Computed values

Calculations on the decomposition of surface-bound CH3CH2OH to surface-bound CH3CHOH and H on Ir(111) with 7.8 coadsorbed Cl atoms per nm² (periodic surface cell of 1.03 square nanometres) with harmonic transition-state theory on rev-vdW-DF2 (remark: this method missed its lab check on clean surfaces' barriers; the search may have missed a lower arrangement of the layer; the barrier may be too low, as DFT didn't follow the whole path) yield a log₁₀(k_−1/s⁻¹), reverse step, per site with θ = 1 for each reacting adsorbate, T = 300 °C of 12.0 and a log10 of the reactive uptake coefficient at 300 °C, excluding site blocking by the layer of -6.6.